First-principles data

Within r2SCAN, In_Si at the Si core of the 90° Shockley partial dislocation in silicon carbide (SiC) in No. 216 (Burgers vector 1/6⟨112⟩, line along ⟨110⟩, glide plane (111), core structure: glide set, with the double-period reconstruction, one defect per 12.3 Å of line) (remark: not checked against measurements) is found to have a core-site defect level (+1/-1) above bulk Ev of 0.80 eV and a charge transition level ε(0/-1) in the bulk, relative to the VBM of 0.29 eV.
The solute Cu on the (111) surface of Co in Fm-3m (unreconstructed, with the B step (close-packed, with a triangular microfacet), on the vicinal (332) surface with terraces 11.3 Å wide, one Cu per 7.3 Å of step, with Cu in place of a top-layer Co atom at the step's foot) was studied in r2SCAN+rVV10 on rescaled PBEsol geometries, where its Cu magnetic moment equals 0.0 Bohr magnetons.
the second transition state in the aqueous cleavage of the Si-O bond of Si(OH)3-OSi(OH)3 (a cluster model of SiO2) by HF (no further explicit waters, etchant at 1 mol/L, associative path; at this point: Si-O breaks and H transfer) was studied in ωB97M-V/SMD//B3LYP-D4, where its bond order (Wiberg) of the Si–O linkage to the departing fragment equals 0.12, its IAO charge on the central Si atom equals 2.00 e and its intrinsic atomic orbital (IAO) charge of the departing oxygen equals -1.11 e.
Cl transport along the Σ7 symmetric tilt grain boundary of fcc Cu (boundary plane (321), tilt axis [-111]) was studied in RPBE (remark: the same calculation in r2SCAN missed its lab check; may depend on the cell's width), where its minimum activation energy over directions, referenced to bulk diffusion equals -0.38 eV and its activation energy in the easiest direction minus the bulk value, plus the segregation energy equals -1.29 eV.
monolayer PtS2 on a polar monolayer of CuGaP2Se6 (√3×√3 on 1×1 cells, rotated by 30°, the polar layer strained to fit, the polar layer's dipole towards PtS2, which lies on its side with the Cu) was studied in rev-vdW-DF2 with spin-orbit coupling (remark: not checked against measurements; the polarity is only the starting one, as the polar layer doesn't keep both), where its E_VBM(PtS2) − E_VBM(polar layer) equals -0.889 eV, its valence band maximum of PtS2 relative to the vacuum level below the polar layer equals -5.903 eV, its conduction band offset ΔEc (PtS2 minus polar layer) equals 0.082 eV and its E_CBM(PtS2) − E_vac(below the polar layer) equals -4.336 eV.
Within r2SCAN+rVV10, the etch reaction Ni(s) + 2 HCl(g) + 2 NH3(g) → NiCl2(NH3)2(g) + H2(g) of bulk nickel in Fm-3m (remark: another spin state is close in energy) is found to have an overall ΔE per removed atom of -1.39 eV.
Within HSE06 on r2SCAN geometries, an In atom (bonded to 5 O; 2.84 Å from the defect) at interstitial H (charge +1; as a hydroxyl; nearest metals Zn at 2.4 Å, Zn at 2.4 Å, Zn at 2.7 Å, In at 2.8 Å and Ga at 2.9 Å) in amorphous InGaZnO4 of low density (5.24 g/cm³) (remark: such values missed their lab check, which had only other elements; a learned potential made the glass; includes a lasting rearrangement of the glass) is found to have a nuclear quadrupole interaction constant C_Q(¹¹⁵In) of 147 MHz.
Within RPBE on rescaled r2SCAN geometries, the C_i–P_Mo defect pair in molybdenum (Mo) in No. 229 (108-atom host supercell) (remark: not checked against measurements; the interaction reaches far, so further shells and periodic images may matter) is found to have a maximum binding energy among the configurations examined (attraction positive) of 0.801 eV.
Within HSE06, the point defect Nb_Si in beta-silicon nitride in No. 176 (charge 0, spin 1/2, about Cs symmetry, nucleus: N with 2 Si at 1.71 Å and 1 Nb at 2.02 Å, 2.02 Å from the atom with the most spin) is found to have a ¹⁴N Fermi contact hyperfine constant of -1.45 MHz, a ¹⁴N anisotropic hyperfine constant b (A∥ = a + 2b) of 2.58 MHz, a CQ(¹⁴N) of -1.65 MHz, an EFG asymmetry parameter η of 0.87, a Voronoi spin population of the atom of 0.057 electrons and a l = 1 component of the spin population in the atom's PAW sphere of 0.024 electrons.
Within ωB97M-V/SMD//B3LYP-D4 with 12 explicit outer waters plus a DLPNO-CCSD(T) correction found without them, the dissociation of [Pt(C5H7O2)(H2O)2]⁺ into [Pt(C5H7O2)(OH)(H2O)] and H⁺ in aqueous solution (ligand, in any protonation state: acetylacetonate) (remark: the same calculation in ωB97M-V/SMD missed its lab check; the method's mean absolute error on like measurements is 1.9 log units) is found to have a pKa (25 °C) of 3.8.
Within transition-state theory on PBE0-D3(BJ) on r2SCAN+rVV10 geometries, one He atom in amorphous LaAlO3 (remark: not checked against measurements; a learned potential made the glass; uncertain by an order of magnitude or more; a real film may be far more permeable; in some cells the top is approximate, as no saddle converged) is found to have a median log10 gas permeability over 5 cells (mol·m⁻¹·s⁻¹·Pa⁻¹, dilute limit, 25 °C) of -33.9, a median log10 gas permeability over 5 cells (mol·m⁻¹·s⁻¹·Pa⁻¹, dilute limit, 200 °C) of -26.3 and a median log10 gas permeability over 5 cells (mol·m⁻¹·s⁻¹·Pa⁻¹, dilute limit, 400 °C) of -22.5.
Within PBEsol on HSE06 geometries, Mn on B's site in BN in F-43m (charge -1, spin 5/2, about Td symmetry, nucleus: B with 4 N at 1.50 to 1.59 Å, 2.6 Å from the atom with the most spin, mean of 12 alike) is found to have an isotropic ¹¹B hyperfine coupling constant of 2.48 MHz, a ¹¹B anisotropic hyperfine constant b (A∥ = a + 2b) of 1.20 MHz, a CQ(¹¹B) of -0.52 MHz and a Voronoi spin population of the atom of 0.024 electrons.
Within PBEsol ΔSCF on HSE06 geometries, a Hf atom (bonded to 5 O at 1.94 to 2.12 Å; 2.4 Å from the defect's centre; 1.2 Å into the amorphous HfO2 from the interface) at an O vacancy (charge +2; 1.8 Å into the amorphous HfO2 from the interface) in a stack of amorphous HfO2 on amorphous InGaZnO4 (remark: atoms' shifts narrowly missed their lab check; one small model of the interface; the frozen core made Hf's shifts 21% too large in test molecules) is found to have a Hf 4f core-level shift with respect to the mean binding energy in the interior of a-HfO2 without the defect of 0.52 eV, an initial-state term of the Hf 4f XPS chemical shift, measured from the mean peak position within the amorphous HfO2 layer of the model without the defect of 0.45 eV and a final-state contribution to the Hf 4f core-level shift relative to the mean line inside defect-free amorphous HfO2 of 0.07 eV.
Within HSE06 on r2SCAN+rVV10 geometries, rocksalt-structured AlN with 16.7% of its cation sites taken by Be and 16.7% by Ti (zero stress, one Al32Be8Ti8N48 special quasirandom structure (SQS)) (remark: not checked against measurements) is found to have a valence band offset relative to the wurtzite phase (anion-aligned) of 0.45 eV and a shift of the conduction band minimum from its wurtzite-phase value, referenced to the anions of -0.39 eV.
Within r2SCAN ΔSCF, an O atom (bonded to 1 Al at 1.93 Å, 2 Hf at 2.10 to 2.16 Å and 1 Mo at 2.33 Å; bonded to the added Al; 1.6 Å into the monoclinic HfO2(010) from the electrode's outer plane) at Al on Mo's site (in the electrode's outer plane) in a stack of monoclinic HfO2(010) film contacted on both sides by Mo(110) (remark: atoms' shifts narrowly missed their lab check; one small model of the interface; the shift's zero is unsure by a few tenths of an eV) is found to have an O 1s binding energy minus its mean over atoms 3 to 5.5 Å from the metal in monoclinic HfO2(010) without the defect of -0.16 eV.
yttrium-doped wurtzite AlN (8.33% of cation sites) ((0001)-oriented film at -3% biaxial strain, single Al44Y4N48 special quasirandom structure, lowest unconstrained polarization-switching path found for 48 formula units) was studied in HSE06 on r2SCAN+rVV10 geometries, where its calculated band gap Eg (at the transition state) equals 4.73 eV.